Computed values

* orthorhombic Li<sub>2</sub>Au (space group Immm, orthorhombic): MS-PBEl E<sub>f</sub> -0.48 eV atom⁻¹
* tetragonal CuPt<sub>5</sub> (space group P4/mmm, tetragonal): vdW-DF2 (remark: doubtful: it includes the strain energy of another functional's geometry) E<sub>f</sub> 0.12 eV atom⁻¹
* RbNa2VO4 (space group I-42m): SCAN+rVV10 E<sub>f</sub> -2.44 eV atom⁻¹
* cubic Ag<sub>3</sub>Mn (space group Pm-3m, cubic): hybrid DFT (HSE06) (remark: not the ground state; doubtful: it includes the strain energy of another functional's geometry) E<sub>f</sub> 0.00 eV atom⁻¹
* rhombohedral Pb<sub>2</sub>GaNiO<sub>6</sub> (space group R3, rhombohedral): DFT (r2SCAN) E<sub>f</sub> -1.29 eV atom⁻¹
* Al1 Co2 Cu1 Ga1 Ti1 (space group Pmm2, #25), Pmm2 atomic arrangement with 50% mixed pairs: mBEEF (remark: doubtful: it includes the strain energy of another functional's geometry) E<sub>f</sub> -0.39 eV atom⁻¹
* tetragonal CoIrSc<sub>6</sub> (space group I4/mmm, tetragonal): PET-OMat-S (machine-learned potential) E<sub>f</sub> -0.32 eV atom⁻¹
* rhombohedral ZrSi<sub>7</sub>C<sub>3</sub>Ge<sub>5</sub> (space group R3m, rhombohedral): hybrid DFT (HSE06) (remark: doubtful: it includes the strain energy of another functional's geometry) E<sub>f</sub> 0.27 eV atom⁻¹
* Hf2FeGe (space group Cmcm): DFT (r2SCAN) (remark: doubtful: it includes the strain energy of another functional's geometry) E<sub>f</sub> -0.43 eV atom⁻¹
* trigonal Ga<sub>3</sub>InSbAs<sub>3</sub> (space group P3m1, trigonal): DFT (LDA) (remark: doubtful: it includes the strain energy of another functional's geometry) E<sub>f</sub> -0.22 eV atom⁻¹
* monoclinic Hg<sub>4</sub>ZnSe<sub>2</sub>Te<sub>3</sub> (space group C2/m, monoclinic): OFR2 (remark: doubtful: it includes the strain energy of another functional's geometry) E<sub>f</sub> -0.12 eV atom⁻¹
* rhombohedral SbGaS<sub>3</sub> (space group R3m, rhombohedral): r²SCAN+D3(BJ) E<sub>f</sub> -0.49 eV atom⁻¹
* Co3Pt5 (space group Cmmm), spins ferromagnetic: SOGGA11 E<sub>f</sub> -0.14 eV atom⁻¹
* orthorhombic Na<sub>4</sub>TlCl<sub>5</sub> (space group Immm, orthorhombic): r²SCAN+rVV10 (remark: doubtful: it includes the strain energy of another functional's geometry) E<sub>f</sub> -1.91 eV atom⁻¹
* TaNbRu4 (space group P-3m1): DFT-PBEsol E<sub>f</sub> -0.10 eV atom⁻¹
* Sc2Te (space group P63mc): DFT-PBEsol E<sub>f</sub> -0.61 eV atom⁻¹
* ZrPd2NiSi4 (space group Pm): DFT (r2SCAN) E<sub>f</sub> -0.46 eV atom⁻¹
* monoclinic NbHfAgC (space group P2/m, monoclinic): DFT (r2SCAN) E<sub>f</sub> -0.45 eV atom⁻¹
* orthorhombic NbLa<sub>3</sub>O<sub>7</sub> (space group Cmcm, orthorhombic): DFT-PBEsol E<sub>f</sub> -3.36 eV atom⁻¹
* cubic Ag<sub>3</sub>Zr (space group Pm-3m, cubic): hybrid DFT (HSE06) (remark: doubtful: it includes the strain energy of another functional's geometry) E<sub>f</sub> 0.27 eV atom⁻¹
* tetragonal TiHfN<sub>2</sub>H<sub>2</sub> (space group P4mm, tetragonal): MACE-MPA-0 (machine-learned potential) E<sub>f</sub> -0.90 eV atom⁻¹
* triclinic ZrHfLi<sub>4</sub>Na<sub>4</sub>O<sub>8</sub> (space group P-1, triclinic): MACE-MPA-0 (machine-learned potential) E<sub>f</sub> -2.42 eV atom⁻¹
* orthorhombic IrCoRhV (space group Pmmm, orthorhombic): DFT (r2SCAN) (remark: doubtful: it includes the strain energy of another functional's geometry) E<sub>f</sub> -0.31 eV atom⁻¹
* rhombohedral Ga<sub>6</sub>PAs<sub>5</sub> (space group R3, rhombohedral): WC (remark: doubtful: it includes the strain energy of another functional's geometry) E<sub>f</sub> -0.33 eV atom⁻¹
* monoclinic AlGa<sub>2</sub>P<sub>3</sub> (space group Cm, monoclinic), Cm ordering, 39% unlike pairs: PBEsol+D3(BJ) E<sub>f</sub> -0.39 eV atom⁻¹
* orthorhombic Ir<sub>2</sub>NbYSb<sub>2</sub> (space group Pmn2<sub>1</sub>, orthorhombic): BLYP (remark: doubtful: it includes the strain energy of another functional's geometry) E<sub>f</sub> -0.73 eV atom⁻¹
* rhombohedral ordered Ge<sub>1.5</sub>Si<sub>0.5</sub>C<sub>3</sub> (space group R3m, rhombohedral): hybrid DFT (HSE06) (remark: doubtful: it includes the strain energy of another functional's geometry) E<sub>f</sub> 0.87 eV atom⁻¹
* BaSr3Ti4O12 (space group Amm2): DFT (r2SCAN) E<sub>f</sub> -3.48 eV atom⁻¹
* rhombohedral Ag<sub>3</sub>NiCo<sub>4</sub> (space group R-3m, rhombohedral): PET-OMat-S (machine-learned potential) E<sub>f</sub> 0.40 eV atom⁻¹
* trigonal Ta<sub>2</sub>Ca<sub>3</sub>NaO<sub>9</sub> (space group P-3m1, trigonal): DFT (LDA) (remark: doubtful: it includes the strain energy of another functional's geometry) E<sub>f</sub> -3.04 eV atom⁻¹
* monoclinic GaInCo<sub>4</sub>Y<sub>4</sub> (space group C2, monoclinic), ferromagnetic order: rMS-RPBEl (remark: doubtful: it includes the strain energy of another functional's geometry) E<sub>f</sub> -0.33 eV atom⁻¹
* triclinic C<sub>24</sub>H<sub>15</sub>F<sub>6</sub>O<sub>8</sub>BiS<sub>8</sub> (space group P-1, triclinic): r²SCAN+D3(BJ) E<sub>f</sub> -0.46 eV atom⁻¹